First-principles data

| compound | space group | system | method | remark | PAW-sphere p spin population of the atom [electrons] |
|---|---|---|---|---|---|
| sapphire (aluminium oxide) | - | manganese dopant on an aluminum site, charge 0, spin 2, about C1 symmetry, nucleus: O with 3 Al at 1.83 to 1.97 Å and 1 Mn at 2.07 Å, 2.07 Å from the atom with the most spin | HSE06 | - | 0.028 |
| monoclinic zirconium oxide | P21/c, No. 14 | technetium dopant on a zirconium site, charge +1, spin 1, about C1 symmetry, nucleus: O with 1 Tc at 2.00 Å and 2 Zr at 2.10 to 2.11 Å, 2.0 Å from the atom with the most spin | HSE06 | - | 0.015 |
| wurtzite gallium mononitride | - | lithium dopant on a gallium site next to a scandium dopant on a gallium site, charge 0, spin 1, about Cs symmetry, nucleus: Li with 4 N at 1.93 to 2.22 Å, part of the defect, 2.22 Å from the atom with the most spin | HSE06 | - | 0.007 |
| hexagonal lanthanum(III) oxide | - | yttrium dopant on a lanthanum site next to interstitial oxygen, charge -1, spin 1/2, about Cs symmetry, nucleus: O with 1 O at 2.09 Å and 5 La at 2.35 to 3.22 Å, 2.09 Å from the atom with the most spin | HSE06 | this charge is never the stable one | 0.358 |